Task: estimate the r²SCAN+rVV10 result for Th5Ge4Te (space group #71).
Answer: net magnetic moment μ 0.00 μB/atom

Q: What does DFT (r2SCAN) give for CsInO2 (space group #194)?
A: The net magnetic moment μ is 0.00 μB/atom.